First-principles data

As₃GePd₄Sr₂ (P4̄m2) by DFT-r2SCAN -> NN Pd–As separation 2.51 Å, NN Pd–Ge separation 2.55 Å, NN Sr–As separation 3.34 Å
CsTmMnBr6 (P312) by r2SCAN+U+rVV10 -> NN Mn–Br separation 2.70 Å, NN Tm–Br separation 2.75 Å, NN Cs–Br separation 3.56 Å
Al₃CaLa₅ (P6₃/mcm) by DFT-r2SCAN -> NN La–Al separation 3.15 Å, smallest calcium–calcium separation d_min 3.51 Å, smallest lanthanum–lanthanum separation d_min 3.51 Å
CdLuNi₄ (F4̄3m) by DFT-r2SCAN -> smallest nickel–nickel separation d_min 2.42 Å, NN Lu–Ni separation 2.86 Å, NN Ni–Cd separation 2.86 Å
Fe₄MoNi₁₅ (P4/mmm) by DFT-r2SCAN -> NN Fe–Ni separation 2.46 Å, smallest nickel–nickel separation d_min 2.48 Å, NN Mo–Ni separation 2.50 Å
CaNpVO6 (P21/c) by r2SCAN+U -> NN V–O separation 1.70 Å, NN Np–O separation 1.88 Å, NN Ca–O separation 2.34 Å
Pd₃Pt₃Zr₂ (Pmmm) by DFT-r2SCAN -> smallest palladium–palladium separation d_min 2.82 Å, NN Zr–Pt separation 2.82 Å, NN Pd–Pt separation 2.83 Å
Br₆In₃Na₂Rb (C2/m) by r2SCAN+rVV10 -> NN Na–Br separation 2.84 Å, NN In–Br separation 2.96 Å, NN Rb–Br separation 3.29 Å
FeNi₇Pd₂ (P2/m) by DFT-r2SCAN -> smallest nickel–nickel separation d_min 2.38 Å, NN Fe–Ni separation 2.41 Å, NN Ni–Pd separation 2.62 Å
Ga₃Hf₂Zn₃ (Pmmm) by DFT-r2SCAN -> smallest zinc–zinc separation d_min 2.77 Å, NN Zn–Ga separation 2.79 Å, NN Hf–Ga separation 2.80 Å
Hg₂I₆KLi (R3̄) by r2SCAN+rVV10 -> NN Hg–I separation 2.73 Å, NN Li–I separation 2.95 Å, NN K–I separation 3.40 Å
CaMg₅Rh₆ (Immm) by DFT-r2SCAN -> NN Mg–Rh separation 2.65 Å, NN Ca–Rh separation 2.78 Å
AuTe₄Y₅ (I4/m) by r2SCAN+rVV10 -> NN Y–Au separation 2.83 Å, NN Y–Te separation 3.07 Å
Bi₂MnO₆Ti (Pm) by r2SCAN+U -> NN Ti–O separation 1.77 Å, NN Mn–O separation 1.99 Å, NN Bi–O separation 2.13 Å
CuPdRh (P4/nmm) by DFT-r2SCAN -> NN Pd–Cu separation 2.62 Å, NN Rh–Cu separation 2.62 Å
AuMg₂NNi (P4/mmm) by DFT-r2SCAN -> NN Ni–N separation 1.83 Å, NN Mg–N separation 2.17 Å, NN Mg–Au separation 2.83 Å